Simulation summary

- TaTiSi₂ (space group R3̄m), -1% isotropic strain within the (0001) plane: RPBE electronic density of states near the Fermi level (within about 0.2 eV) 0.588 states/eV per atom, avg. Fermi velocity v_F 4.136 10⁵ m/s
- Pd₂CoNi (space group P6̄m2): SCAN electronic density of states near the Fermi level (within about 0.2 eV) 0.869 states/eV per atom, avg. Fermi velocity v_F 3.758 10⁵ m/s, spin polarization near E_F -71.02 %, maximum site-projected spin moment 2.155 μB
- Mo₆IrAu (space group Pm3̄): PBE electronic density of states near the Fermi level (within about 0.2 eV) 1.078 states/eV per atom
- NbN (space group Fm-3m): r²SCAN electronic density of states near the Fermi level (within about 0.2 eV) 0.468 states/eV per atom, avg. Fermi velocity v_F 8.314 10⁵ m/s
- FeCoPdNi (space group Pmmm), +3% uniaxial strain along [010]: BLYP electronic density of states near the Fermi level (within about 0.2 eV) 0.736 states/eV per atom, spin polarization near E_F -63.43 %, maximum site-projected spin moment 2.907 μB
- Fe₂CoPdNi₄ (space group Pmmm): LDA electronic density of states near the Fermi level (within about 0.2 eV) 0.789 states/eV per atom, spin polarization near E_F -56.33 %, maximum site-projected spin moment 2.756 μB
- PdTa2S5Se, sheet, +3% uniaxial strain along a shortest lattice vector: PW91 electronic density of states near the Fermi level (within about 0.2 eV) 0.147 states/eV per atom
- RuCo₂Si₆ (space group P3̄m1), under 5 GPa pressure: LDA electronic density of states near the Fermi level (within about 0.2 eV) 0.356 states/eV per atom